According to DFT-PBEsol, a neutral tungsten vacancy defect in Ti₂WSi₆ (C222) (36-atom cell, from the pure elements) has a formation energy of 3.60 eV.
According to DFT (r2SCAN), a neutral palladium-on-germanium antisite in Ca₂Pd₃Ge (R3̄m) (24-atom cell, from the pure elements) (remark: doubtful: it includes the strain energy of another functional's geometry) has a formation energy of 0.44 eV.
According to MACE-MPA-0 (machine-learned potential), a neutral Ca interstitial in CaSbAsO6 (P312) (27-atom cell, from the pure elements) has a formation energy of -1.11 eV.
According to DFT-PBEsol, a neutral zirconium-on-titanium antisite (site 1 of 2) in ZrTi₃Si₈ (Cm) (24-atom cell, from the pure elements) has a formation energy of -0.02 eV.
At the DFT-PBE level, a neutral tungsten vacancy defect in TaWS₄ (P6̄m2) (24-atom cell, from the pure elements) (remark: doubtful: it includes the strain energy of another functional's geometry) shows a formation energy of 6.09 eV.
According to DFT-PBEsol, neutral interstitial oxygen in strontium tungstate (C2/c) (24-atom cell, from the pure elements) (remark: doubtful: it relaxed to a cell whose proportions differ from the given one's by over 8%) has a formation energy of 1.19 eV.
At the DFT-PBEsol level, a neutral Ge vacancy (next to 4 Si) in Si4Ge3Sn (P3m1) (32-atom cell, from the pure elements) shows a formation energy of 3.04 eV.
According to DFT-PBEsol, a neutral indium-on-gallium antisite in In₂GaAlN₄ (P3m1) (32-atom cell, from the pure elements) (remark: doubtful: it includes the strain energy of another functional's geometry) has a formation energy of 1.09 eV.
At the DFT-PBEsol level, a neutral Ti-on-Ge antisite in TiPtGe (I-4m2) (under +0.8% of biaxial strain in the (001) plane (on the ordered crystal's own axes), 24-atom cell, from the pure elements) shows a formation energy of 2.12 eV.
According to AM05, a neutral oxygen vacancy defect in scheelite lutetium orthovanadate (24-atom cell, from the pure elements) (remark: doubtful: it includes the strain energy of another functional's geometry) has a formation energy of 5.38 eV.
According to DFT (LDA), a neutral indium-on-gallium antisite (site 2 of 3) in InGa₃O₆ (R3) (40-atom cell, from the pure elements) (remark: doubtful: it includes the strain energy of another functional's geometry) has a formation energy of 0.91 eV.
According to TPSS, a neutral O vacancy (next to 1 Hf and 1 Zr) in Hf3ZrO8 (I-42m) (24-atom cell, from the pure elements) (remark: doubtful: it includes the strain energy of another functional's geometry) has a formation energy of 6.08 eV.
According to SevenNet-l3i5 (machine-learned potential), neutral interstitial oxygen in Sn₂GeSiO₈ (Cmm2) (48-atom cell, from the pure elements) has a formation energy of 2.50 eV.
According to PET-OMat-S (machine-learned potential), a neutral zinc-on-germanium antisite in zinc germanium phosphide (P4̄m2) (32-atom cell, from the pure elements) has a formation energy of 0.61 eV.
At the r²SCAN+D4 level, a neutral sulfur vacancy defect (next to 1 Cd, 2 Mg and 1 Zn) in Cd₂MgZnS₃Te (Pm) (32-atom cell, from the pure elements) (remark: doubtful: it includes the strain energy of another functional's geometry) shows a formation energy of 4.01 eV.
According to DFT (r2SCAN), neutral hydrogen in an interstitial position in molybdenum tetraboride (Immm) (40-atom cell, B-rich) has a formation energy of 1.48 eV.